Calculated properties

Crystal	Symmetry	Theory	Result
CsYHgTe3	Cmcm	the study of doping limits (r2SCAN+rVV10, against HSE06's band edges)	n-type doping limit (E_CBM − E_F) 0.42 eV; VBM-referenced Fermi energy at the hole-doping limit -0.28 eV
ScInTe3	Cmc21	the study of doping limits (r2SCAN+rVV10, against HSE06's band edges)	n-type doping limit (E_CBM − E_F) 0.00 eV; VBM-referenced Fermi energy at the hole-doping limit -0.24 eV; lower of the n-type and p-type doping limits -0.24 eV